Simulation summary

Task: estimate the r2SCAN+rVV10 result for the reaction O-Hf(NEtMe)3* → O-Hf(NEtMe)(NMeCHMe)* + HNEtMe (hydrogen transfer between ligands; following O-H* + Hf(NEtMe)4 → O-Hf(NEtMe)3* + HNEtMe; the grafted Hf is bonded to one O and one OH of the surface) on α-cristobalite SiO2(101) surface with a single-silanol density of 4.9 nm⁻² (1.63 nm² cell) (remark: not checked against measurements).
Answer: reaction energy to the separated products at the best site found 2.39 eV

Task: estimate the DFT-r2SCAN result for one N atom replacing one O atom in amorphous In-Zn oxide (In:Zn atomic ratio 1:5) (at an O site originally bonded to Zn at 2.02 Å, Zn at 2.04 Å, Zn at 2.05 Å, In at 2.30 Å) (remark: a learned potential made the glass; not checked against measurements, and a related check on crystals missed; one site in one model).
Answer: O vacancy filling energy relative to ½N2 (q = 0 empty, q = -1 filled, EF at the CBM, negative if exothermic) 0.11 eV and O vacancy filling energy relative to ½N2 (q = +2 empty, q = -1 filled, EF at the CBM, negative if exothermic) 0.68 eV

Q: What does scalar-relativistic Hartree-Fock give for an isolated neutral Ni–Se atom pair (lowest electronic state found, head-on collision, by centre-of-mass energy) (remark: not checked against measurements)?
A: The distance of closest approach r0 at E = 1 eV is 1.894 Å, the distance of closest approach r0 at E = 3 eV is 1.756 Å, the distance of closest approach r0 at E = 10 eV is 1.517 Å, the distance of closest approach r0 at E = 30 eV is 1.268 Å, the distance of closest approach r0 at E = 100 eV is 1.004 Å and the distance of closest approach r0 at E = 300 eV is 0.793 Å.

Task: estimate the DD-RSH-CAM result for an erbium substitutional on aluminum in corundum (alumina) (remark: the carriers may be the host's own; a charge may not be stable).
Answer: most positive stable charge state 2 e

Q: What does DFT-r2SCAN give for In-substituted Ga0.75Sc0.25N in the rocksalt structure (In cation-site fraction 12.5%) (stress-free, one quasi-random Ga30Sc12In6N48 cell) (remark: not checked against measurements)?
A: The cell length a is 4.360 Å.

Task: estimate the DFT-r2SCAN result for interstitial hydrogen in amorphous indium gallium zinc oxide (In:Ga:Zn = 1:1:4) (charge +1, as a hydroxyl whose O is bonded to Zn at 1.97 Å, Zn at 2.08 Å, Zn at 2.21 Å, with the next O 2.02 Å from H) (remark: a learned potential made the glass; this method's wavenumbers just missed their lab check).
Answer: harmonic O-H stretching frequency 3526 cm^-1, O–H distance 0.976 Å and net Bader charge of H 0.60 e

Q: What does ωB97M-V/SMD//B3LYP-D4 give for the solution-phase oxidation by HO2⁻ of the Ge–Si linkage in Ge(SiH3)(OH)2–SiH3 (a cluster mimicking SiGe, with water as solvent) (1 further explicit water, etchant at 1 mol/L, multistep oxidation) (remark: this method missed its lab check; with so few waters the separated reactants lie too high, so the etchant seems too reactive; ωB97M-V's barriers for Ge and SiGe are far above those from measured etch rates)?
A: The gas-phase electronic energy component of the Gibbs free energy of activation at 25 °C is 62.0 kJ mol⁻¹, the implicit-solvent correction to the activation free energy at 25 °C is -10.9 kJ mol⁻¹, the zero-point component ΔE_ZPE of the Gibbs activation energy at 25 °C is -8.6 kJ mol⁻¹, the thermal enthalpy contribution to the Gibbs free energy of activation at 25 °C is 2.9 kJ mol⁻¹ and the ΔG‡ − ΔH‡ at 25 °C (entropic term, −TΔS‡) is -7.1 kJ mol⁻¹.

Task: estimate the DD-r2SCAN + one-dimensional multiphonon theory with HSE06 coupling result for the tungsten interstitial in 4H-silicon carbide (net spin 1 μB at charge +3 and 0 μB at charge +2) (remark: the repulsion is overstated; depends on where the coupling is taken; such values missed their lab check badly, and real capture can be far faster).
Answer: direct nonradiative multiphonon hole capture cross section at T = 300 K, initial charge state +2 8e-21 cm²

Q: What does rev-vdW-DF2 give for the reaction Si2H6* + Cl* → SiH3SiH2* + HCl* on Si-terminated CoSi2(111) (remark: DFT didn't follow the whole path)?
A: The breaking Si-H bond distance at the TS is 1.95 Å, the transition-state H–Cl distance for the bond being formed is 1.53 Å, the TS imaginary mode frequency with a frozen slab (absolute value) is 707 cm^-1, the q_Bader(ads) at the TS is -0.42 e and the zero-point vibrational energy correction to the forward reaction barrier is -0.14 eV.

Task: estimate the PBEsol on r2SCAN geometries result for a single interstitial Cu atom in a-HfAl2O5 (charge -1, Fermi level at mid-gap, mean over cells' lowest sites) (remark: not checked against measurements; a learned potential made the glass; the glass settled further in some cells).
Answer: E_sol (ref. bulk Cu) 3.15 eV and solution energy relative to a free Cu atom -0.93 eV

Q: What does scalar-relativistic CCSD(T) give for an isolated neutral Ca–Sn atom pair (lowest electronic state found, head-on collision, by centre-of-mass energy) (remark: not checked against measurements)?
A: The distance of closest approach r0 at E = 1 eV is 2.317 Å, the distance of closest approach r0 at E = 3 eV is 2.124 Å, the distance of closest approach r0 at E = 10 eV is 1.768 Å, the distance of closest approach r0 at E = 30 eV is 1.456 Å, the distance of closest approach r0 at E = 100 eV is 1.131 Å and the distance of closest approach r0 at E = 300 eV is 0.847 Å.

Task: estimate the DFT-r2SCAN result for the oxygen vacancy in monoclinic gallium oxide (in its lowest form at each charge) (remark: not checked against measurements).
Answer: V_rel (q = 0) -2.7 Å3, biaxial strain coefficient of the formation energy, (001) plane, tensile strain positive, charge state q = 0 86 meV/% and dE_f/dε (uniaxial stress ∥ [100], tensile ε > 0, q = 0) -40 meV/%

Q: What does HSE06 (relaxed in HSE06) give for one F atom replacing one O atom in amorphous In-Ga-Zn oxide (In:Ga:Zn atomic ratio 1:4:1) (at an O site originally bonded to Ga at 1.81 Å, Ga at 1.87 Å, Zn at 1.94 Å) (remark: a learned potential made the glass; not checked against measurements; one site in one model)?
A: The O vacancy filling energy relative to ½F2 (q = 0 empty, q = +1 filled, EF at the CBM, negative if exothermic) is -3.75 eV and the O vacancy filling energy relative to ½F2 (q = +2 empty, q = +1 filled, EF at the CBM, negative if exothermic) is -4.39 eV.

Task: estimate the rev-vdW-DF2//r2SCAN+rVV10 result for the reaction HfCp(NMe2)3 → Hf(C5H5)(NMe2)2* + NMe2* (HfCp(NMe2)3 = (cyclopentadienyl)tris(dimethylamido)hafnium) on amorphous MoO3 with 4.1 OH per nm² (a model of molybdenum's native oxide) (1.46 nm² cell) (remark: not checked against measurements; one patch of a glass that a learned potential made).
Answer: energy change from isolated reactants to adsorbed products, surface annealed -1.77 eV

Task: estimate the DFT-PBEsol result for P21/c Hf0.5Zr0.5O2 co-doped with 6.25% Al and 6.25% Y on the cation sublattice, charge-compensated by vacancies on 3.12% of O sites (stress-free, one quasi-random Hf14Zr14Al2Y2O62 cell) (remark: not checked against measurements).
Answer: average high-frequency dielectric constant ε∞ 4.91

Q: What does LAK + Boltzmann transport with a constant mean free path give for La3Pd4Zn4 in Immm (r2SCAN structure, axes a < b < c) (remark: the same calculation in r2SCAN missed its lab check)?
A: The ordinary Hall effect (OHE) coefficient in a weak a-axis magnetic field at 295 K (negative for electrons) is -3.93 ×10⁻¹⁰ m³/C, the ordinary Hall coefficient R0 at 295 K in a weak field parallel to b (negative for electron-like carriers) is 0.007 ×10⁻¹⁰ m³/C, the low-field ordinary RH (295 K, H ∥ c) is -1.69 ×10⁻¹⁰ m³/C and the ordinary Hall effect (OHE) coefficient averaged over orientations at 295 K (weak field, negative for electrons) is -1.87 ×10⁻¹⁰ m³/C.

Q: What does DFT-r2SCAN give for an O atom (bonded to 2 In and 1 Ga; 3.55 Å from the defect) at an O vacancy holding one H (charge +1; as H on metal; the missing O was bonded to 4 In; nearest metals In at 2.0 Å, In at 2.3 Å, In at 2.5 Å, In at 2.7 Å and In at 3.6 Å) in amorphous indium gallium zinc oxide with an atomic ratio of In:Ga:Zn = 2:1:1 (remark: such values missed their lab check; a learned potential made the glass)?
A: The ¹⁷O quadrupolar coupling constant C_Q is 4.72 MHz and the quadrupolar asymmetry parameter ηQ is 0.36.

Task: estimate the DFT-r2SCAN result for an ordered alloy with Ge on 1 of 32 Si sites in Si in Fd-3m (neutral Si31Ge cell of symmetry I-43m, in shear on (111) along [11-2], other stresses relaxed).
Answer: separation of the silicon–germanium neighbours most extended by the load when sheared to 17.5% strain 2.433 Å, separation of the silicon–germanium neighbours most extended by the load when sheared to 21% strain 2.439 Å, separation of the silicon–germanium neighbours most extended by the load when sheared to 24.5% strain 2.446 Å, separation of the silicon–germanium neighbours most extended by the load when sheared to 28% strain 2.455 Å, separation of the silicon–germanium neighbours most extended by the load when sheared to 31.5% strain 2.464 Å and separation of the silicon–germanium neighbours most extended by the load when sheared to 33.2% strain 2.469 Å

Task: estimate the transition-state theory with Eckart tunneling on ωB97M-V//ωB97X-D3(BJ) result for the gas-phase protolysis Ru(EtCp)2 + N2H4 → Ru(NH2NH)(EtCp) + EtCpH (EtCpH: 1-ethylcyclopentadiene) (remark: this method missed its lab check on rates; part of the path wasn't followed, so the barrier may be higher).
Answer: log10 of the per-collision reaction probability at 100 °C in the high-pressure limit -34.2, log10 of the per-collision reaction probability at 200 °C in the high-pressure limit -28.2, log10 of the per-collision reaction probability at 300 °C in the high-pressure limit -24.3 and log10 of the per-collision reaction probability at 400 °C in the high-pressure limit -21.5

Task: estimate the PBE0-D3(BJ)//ωB97X-D3(BJ) result for the gas-phase dissociation HfI(NMe2)3 → Hf(NMe2)3 + I (remark: not checked against measurements).
Answer: BDE at 0 K 4.26 eV

Q: What does PBEsol ΔSCF on r2SCAN geometries give for a copper substitutional on hafnium in ordered Hf0.5Zr0.5O2 in Pc (polar orthorhombic phase, Hf and Zr in alternate (001) planes, charge -3, atom: O with 1 Hf at 1.98 Å, 1 Zr at 2.05 Å and 1 Cu at 2.11 Å, 2.1 Å from the defect) (remark: such values missed their lab check)?
A: The O 1s core-level shift relative to the same site in the perfect crystal is -0.70 eV and the O 1s XPS chemical shift vs. the mean of all oxygen sites in the defect-free crystal is -0.93 eV.

Task: estimate the harmonic transition-state theory on RPBE//rev-vdW-DF2 result for HCOOH(ads) → HCOO(ads) + H(ads) on the Mo(111) surface.
Answer: base-10 logarithm of the forward reaction rate constant in s⁻¹ at 200 °C 7.8, base-10 logarithm of the forward reaction rate constant in s⁻¹ at 300 °C 8.7, base-10 logarithm of the forward reaction rate constant in s⁻¹ at 400 °C 9.3, log10 of the reverse rate constant in s⁻¹ at 300 °C, per site at unit coverages -1.7 and log₁₀ of the surface reaction probability per collision from the gas phase at 300 °C -0.7

Task: estimate the scalar-relativistic r2SCAN result for an isolated pair of neutral Li and Na atoms (lowest electronic state found, relative to the separate atoms) (remark: not checked against measurements).
Answer: interaction energy ΔE_int at 0.6 Å 78.71 eV, interaction energy ΔE_int at 0.7 Å 47.64 eV, interaction energy ΔE_int at 0.8 Å 29.27 eV, interaction energy ΔE_int at 0.9 Å 18.46 eV, interaction energy ΔE_int at 1 Å 12.05 eV and interaction energy ΔE_int at 1.1 Å 8.182 eV

Task: estimate the transition-state theory on rev-vdW-DF2//r2SCAN+rVV10 (no better than guessing on published processes) result for the initial uptake of tricarbonyl(trimethylenemethane)ruthenium after the inhibitor 3-hexyne (100 Pa; a full layer wherever it stays) on model Mo native-oxide surface (amorphous MoO3, 4.1 OH sites/nm²) with respect to amorphous SiO2 (4.1 OH sites/nm²) (precursor at 10 Pa) (remark: this method missed its lab check on sticking probabilities; first steps on ideal surfaces, not a film's selectivity; one patch of a glass that a learned potential made; the limits are for a further step that takes 1 s or no time; the reference surface relaxed to a lower form; the slab has a lower form; this approach missed its lab check on selectivity; uptake on oxidised Mo is rough).
Answer: lower limit of log10 of the uptake rate on oxidised Mo over that on SiO2 at 250 °C -0.1, lower limit of log10 of the uptake rate on oxidised Mo over that on SiO2 at 350 °C -2.0, log10 of the oxidized-Mo/SiO2 uptake rate ratio, upper limit, at 250 °C 4.0 and log10 of the oxidized-Mo/SiO2 uptake rate ratio, upper limit, at 350 °C 5.6